DFT results

According to MACE-MPA-0 (machine-learned potential), tetragonal GeSb2S4 (I-4m2, tetragonal) has a formation energy of -0.14 eV atom⁻¹.